First-principles data

| Crystal | System | Theory | Remark | Result |
|---|---|---|---|---|
| uncoated AlN(10-10) substrate | ordered monolayer of the carboxylic acid C5H10O2 (R-COOH → RCOO* + H*, R = butyl, H* on a surface anion), 4.32 molecules per nm², 2 per cell | r2SCAN+rVV10 on rev-vdW-DF2 geometries | not checked against measurements | per-molecule reaction energy ΔEr (from the uncoated surface and gaseous reactant, ΔEr < 0 favorable) -4.48 eV |
| 4H-SiC(0001):OH, with a 1:1 ratio of OH to top-layer Si atoms | ordered monolayer of the silanetriol C7H10O3Si (O-H* + R-Si(OH)3 → O-Si(OH)2R* + H2O, R = benzyl), 3.49 molecules per nm², 2 per cell | BEEF-vdW on rev-vdW-DF2 geometries | not checked against measurements; on the hexagonally stacked one of this polytype's two terraces; the silanes aren't cross-linked | per-molecule reaction energy ΔEr (from the uncoated surface and gaseous reactant, ΔEr < 0 favorable) -0.30 eV |
| adsorbate-free Mo(110) surface | ordered monolayer of the alcohol C8H18O (R-OH → RO* + ½ H2, R = octyl), 4.09 molecules per nm², 2 per cell | rev-vdW-DF2 | not checked against measurements | per-molecule reaction energy ΔEr (from the uncoated surface and gaseous reactant, ΔEr < 0 favorable) -2.29 eV; SAM formation energy per area vs the unfunctionalized surface and gas-phase precursor (favorable when negative) -9.4 eV/nm²; Φ_bare 4.84 eV |
| bare Ru(0001) | ordered monolayer of the sulfonic acid C6H6O3S (R-SO3H → RSO3* + ½ H2, R = phenyl), 3.17 molecules per nm², 1 per cell | BEEF-vdW on rev-vdW-DF2 geometries | not checked against measurements | per-molecule reaction energy ΔEr (from the uncoated surface and gaseous reactant, ΔEr < 0 favorable) -1.51 eV; Φ_bare 5.23 eV |
| adsorbate-free Ta(110) surface | ordered monolayer of the phosphonic acid C11H26NO3P (R-PO(OH)2 → RPO3H* + ½ H2, R = 11-aminoundecyl), 3.72 molecules per nm², 2 per cell | BEEF-vdW on rev-vdW-DF2 geometries | not checked against measurements | per-molecule reaction energy ΔEr (from the uncoated surface and gaseous reactant, ΔEr < 0 favorable) -3.46 eV; Φ_bare 5.00 eV |
| uncoated RuAl(110) substrate | ordered monolayer of the carboxylic acid C3H6O2 (R-COOH → RCOO* + ½ H2, R = ethyl), 3.99 molecules per nm², 1 per cell | r2SCAN+rVV10 on rev-vdW-DF2 geometries | not checked against measurements; r2SCAN+rVV10's magnetism here may be an artefact | per-molecule reaction energy ΔEr (from the uncoated surface and gaseous reactant, ΔEr < 0 favorable) -1.48 eV; Φ_bare 4.81 eV |
| adsorbate-free Au(111) surface | ordered monolayer of the phosphonic acid C11H25O4P (R-PO(OH)2 → RPO3H* + ½ H2, R = 11-hydroxyundecyl), 3.43 molecules per nm², 1 per cell | r2SCAN+rVV10 on rev-vdW-DF2 geometries | not checked against measurements; without the herringbone reconstruction | per-molecule reaction energy ΔEr (from the uncoated surface and gaseous reactant, ΔEr < 0 favorable) -1.46 eV; Φ_bare 5.26 eV |
| adsorbate-free Ni(111) surface | ordered monolayer of the thiol C10H5F17S (R-SH → RS* + ½ H2, R = 1H,1H,2H,2H-perfluorodecyl), 2.4 molecules per nm², 1 per cell | r2SCAN+rVV10 on rev-vdW-DF2 geometries | not checked against measurements | per-molecule reaction energy ΔEr (from the uncoated surface and gaseous reactant, ΔEr < 0 favorable) -2.66 eV; Φ_bare 5.01 eV |
| bare tetragonal SrTiO3(001), TiO2-ended | ordered monolayer of the phosphonic acid C4H11O3P (R-PO(OH)2 → RPO3H* + H*, R = butyl, H* on a surface anion), 2.2 molecules per nm², 2 per cell | optB88-vdW on rev-vdW-DF2 geometries | not checked against measurements | per-molecule reaction energy ΔEr (from the uncoated surface and gaseous reactant, ΔEr < 0 favorable) -3.60 eV |
| adsorbate-free Pd(111) surface | ordered monolayer of the thiol C8H18S (R-SH → RS* + ½ H2, R = octyl), 5.09 molecules per nm², 1 per cell | r2SCAN+rVV10 on rev-vdW-DF2 geometries | not checked against measurements; r2SCAN+rVV10's magnetism here may be an artefact | per-molecule reaction energy ΔEr (from the uncoated surface and gaseous reactant, ΔEr < 0 favorable) -2.18 eV; Φ_bare 5.34 eV |
| uncoated GaN(10-10) substrate | ordered monolayer of the thiol C4H10S (R-SH → RS* + H*, R = butyl, H* on a surface anion), 4.06 molecules per nm², 2 per cell | optB88-vdW on rev-vdW-DF2 geometries | not checked against measurements | per-molecule reaction energy ΔEr (from the uncoated surface and gaseous reactant, ΔEr < 0 favorable) -3.15 eV |
| pristine (001) surface of β-Mo2N | ordered monolayer of the carboxylic acid C13H26O2 (R-COOH → RCOO* + ½ H2, R = dodecyl), 3.69 molecules per nm², 2 per cell | BEEF-vdW on rev-vdW-DF2 geometries | not checked against measurements; r2SCAN+rVV10's magnetism here may be an artefact; the uncoated surface has a lower, rebuilt form | per-molecule reaction energy ΔEr (from the uncoated surface and gaseous reactant, ΔEr < 0 favorable) -2.84 eV |
| bare monoclinic ZrO2(-111) | ordered monolayer of the thiol C6HF5S (R-SH → RS* + H*, R = pentafluorophenyl, H* on a surface anion), 2.25 molecules per nm², 1 per cell | r2SCAN+rVV10 on rev-vdW-DF2 geometries | not checked against measurements | per-molecule reaction energy ΔEr (from the uncoated surface and gaseous reactant, ΔEr < 0 favorable) -2.31 eV |
| uncoated TiC(100) substrate | ordered monolayer of the amine C4H11N (R-NH2 → RNH2*, R = butyl), 3.57 molecules per nm², 1 per cell | r2SCAN+rVV10 on rev-vdW-DF2 geometries | not checked against measurements | per-molecule reaction energy ΔEr (from the uncoated surface and gaseous reactant, ΔEr < 0 favorable) -1.24 eV; Φ_bare 4.57 eV |
| bare WC(0001), ending in W | ordered monolayer of the phosphonic acid C12H27O3P (R-PO(OH)2 → RPO3H* + ½ H2, R = dodecyl), 4.55 molecules per nm², 1 per cell | BEEF-vdW on rev-vdW-DF2 geometries | not checked against measurements | per-molecule reaction energy ΔEr (from the uncoated surface and gaseous reactant, ΔEr < 0 favorable) -3.09 eV; Φ_bare 5.09 eV |
| bare Pt(111) | ordered monolayer of the phosphonic acid C11H25O3P (R-PO(OH)2 → RPO3H* + ½ H2, R = undecyl), 5 molecules per nm², 1 per cell | optB88-vdW on rev-vdW-DF2 geometries | not checked against measurements; includes a rearrangement of the surface | per-molecule reaction energy ΔEr (from the uncoated surface and gaseous reactant, ΔEr < 0 favorable) -2.16 eV |
| uncoated TiN(100) substrate | ordered monolayer of C6H6O (R-OH → RO* + ½ H2, R = phenyl), 4.48 molecules per nm², 2 per cell | rev-vdW-DF2 | not checked against measurements | per-molecule reaction energy ΔEr (from the uncoated surface and gaseous reactant, ΔEr < 0 favorable) -1.58 eV; SAM formation energy per area vs the unfunctionalized surface and gas-phase precursor (favorable when negative) -7.1 eV/nm²; Φ_bare 3.18 eV |
| bare (0001) surface of θ-TaN ending in an Ta layer | ordered monolayer of the amine C4H11N (R-NH2 → RNH2*, R = butyl), 5.38 molecules per nm², 2 per cell | rev-vdW-DF2 | not checked against measurements; the uncoated surface has a lower, rebuilt form | per-molecule reaction energy ΔEr (from the uncoated surface and gaseous reactant, ΔEr < 0 favorable) -1.29 eV; SAM formation energy per area vs the unfunctionalized surface and gas-phase precursor (favorable when negative) -6.9 eV/nm² |
| pristine m-WO3(001) | ordered monolayer of the thiol C6HF5S (R-SH → RS* + H*, R = pentafluorophenyl, H* on a surface anion), 1.84 molecules per nm², 1 per cell | optB88-vdW on rev-vdW-DF2 geometries | not checked against measurements; protons moved, so the layer isn't quite the equation's product | per-molecule reaction energy ΔEr (from the uncoated surface and gaseous reactant, ΔEr < 0 favorable) -1.14 eV |
| adsorbate-free Co(0001) surface | ordered monolayer of the phosphonic acid C18H39O3P (R-PO(OH)2 → RPO3* + H2, R = octadecyl), 3.17 molecules per nm², 1 per cell | optB88-vdW on rev-vdW-DF2 geometries | not checked against measurements | per-molecule reaction energy ΔEr (from the uncoated surface and gaseous reactant, ΔEr < 0 favorable) -3.37 eV |
| pristine (0001) surface of hexagonal La2O3 | ordered monolayer of the sulfonic acid C12H26O3S (R-SO3H → RSO3* + H*, R = dodecyl, H* on a surface anion), 2.99 molecules per nm², 2 per cell | rev-vdW-DF2 | not checked against measurements; includes a rearrangement of the surface | per-molecule reaction energy ΔEr (from the uncoated surface and gaseous reactant, ΔEr < 0 favorable) -3.46 eV; SAM formation energy per area vs the unfunctionalized surface and gas-phase precursor (favorable when negative) -10.4 eV/nm² |
| bare rutile TiO2(110) | ordered monolayer of the phosphonic acid C10H6F17O3P (R-PO(OH)2 → RPO3H* + H*, R = 1H,1H,2H,2H-perfluorodecyl, H* on a surface anion), 2.09 molecules per nm², 2 per cell | rev-vdW-DF2 | not checked against measurements; sensitive to the slab's thickness | per-molecule reaction energy ΔEr (from the uncoated surface and gaseous reactant, ΔEr < 0 favorable) -3.28 eV; SAM formation energy per area vs the unfunctionalized surface and gas-phase precursor (favorable when negative) -6.9 eV/nm² |
| uncoated rutile-phase SnO2(110) | ordered monolayer of the carboxylic acid C12H22O2 (R-COOH → RCOO* + H*, R = undec-10-enyl, H* on a surface anion), 3.11 molecules per nm², 2 per cell | BEEF-vdW on rev-vdW-DF2 geometries | not checked against measurements; sensitive to the slab's thickness | per-molecule reaction energy ΔEr (from the uncoated surface and gaseous reactant, ΔEr < 0 favorable) -2.74 eV |
| adsorbate-free Cu(100) surface | ordered monolayer of the sulfonic acid C4H10O3S (R-SO3H → RSO3* + ½ H2, R = butyl), 3.94 molecules per nm², 1 per cell | rev-vdW-DF2 | not checked against measurements | per-molecule reaction energy ΔEr (from the uncoated surface and gaseous reactant, ΔEr < 0 favorable) -1.60 eV; SAM formation energy per area vs the unfunctionalized surface and gas-phase precursor (favorable when negative) -6.3 eV/nm²; Φ_bare 4.81 eV |
| uncoated MgO(100) substrate | ordered monolayer of the amine C10H6F17N (R-NH2 → RNH2*, R = 1H,1H,2H,2H-perfluorodecyl), 2.84 molecules per nm², 1 per cell | r2SCAN+rVV10 on rev-vdW-DF2 geometries | not checked against measurements | per-molecule reaction energy ΔEr (from the uncoated surface and gaseous reactant, ΔEr < 0 favorable) -1.64 eV |
| adsorbate-free Al(111) surface | ordered monolayer of the carboxylic acid C19H38O2 (R-COOH → RCOO* + ½ H2, R = octadecyl), 4.15 molecules per nm², 2 per cell | optB88-vdW on rev-vdW-DF2 geometries | not checked against measurements; a thicker slab binds a little more weakly | per-molecule reaction energy ΔEr (from the uncoated surface and gaseous reactant, ΔEr < 0 favorable) -4.03 eV |
| bare CoSi2(111), ending in a Si-Co-Si trilayer | ordered monolayer of the carboxylic acid C9H18O2 (R-COOH → RCOO* + ½ H2, R = octyl), 5.47 molecules per nm², 2 per cell | r2SCAN+rVV10 on rev-vdW-DF2 geometries | not checked against measurements; includes a rearrangement of the surface | per-molecule reaction energy ΔEr (from the uncoated surface and gaseous reactant, ΔEr < 0 favorable) -1.35 eV |
| pristine (010) surface of β-Ga2O3 | ordered monolayer of the sulfonic acid C8H18O3S (R-SO3H → RSO3* + H*, R = octyl, H* on a surface anion), 1.46 molecules per nm², 1 per cell | r2SCAN+rVV10 on rev-vdW-DF2 geometries | not checked against measurements; the uncoated surface has a lower, rebuilt form | per-molecule reaction energy ΔEr (from the uncoated surface and gaseous reactant, ΔEr < 0 favorable) -4.62 eV |
| adsorbate-free Ir(111) surface | ordered monolayer of the carboxylic acid C12H24O3 (R-COOH → RCOO* + ½ H2, R = 11-hydroxyundecyl), 4.49 molecules per nm², 2 per cell | optB88-vdW on rev-vdW-DF2 geometries | not checked against measurements; a thicker slab probably binds a little more strongly | per-molecule reaction energy ΔEr (from the uncoated surface and gaseous reactant, ΔEr < 0 favorable) -2.15 eV |
| adsorbate-free W(110) surface | ordered monolayer of the carboxylic acid C7H5F9O2 (R-COOH → RCOO* + ½ H2, R = 1H,1H,2H,2H-perfluorohexyl), 2.83 molecules per nm², 1 per cell | r2SCAN+rVV10 on rev-vdW-DF2 geometries | not checked against measurements; a carboxylate has bent over, and binds through its carbon too | per-molecule reaction energy ΔEr (from the uncoated surface and gaseous reactant, ΔEr < 0 favorable) -2.79 eV |
| adsorbate-free Re(0001) surface | ordered monolayer of the phosphonic acid C4H11O3P (R-PO(OH)2 → RPO3H* + ½ H2, R = butyl), 3.81 molecules per nm², 1 per cell | rev-vdW-DF2 | not checked against measurements | per-molecule reaction energy ΔEr (from the uncoated surface and gaseous reactant, ΔEr < 0 favorable) -2.51 eV; SAM formation energy per area vs the unfunctionalized surface and gas-phase precursor (favorable when negative) -9.6 eV/nm²; Φ_bare 5.29 eV |
| adsorbate-free Rh(111) surface | ordered monolayer of the phosphonic acid C10H6F17O3P (R-PO(OH)2 → RPO3H* + ½ H2, R = 1H,1H,2H,2H-perfluorodecyl), 2.3 molecules per nm², 1 per cell | optB88-vdW on rev-vdW-DF2 geometries | not checked against measurements | per-molecule reaction energy ΔEr (from the uncoated surface and gaseous reactant, ΔEr < 0 favorable) -2.24 eV |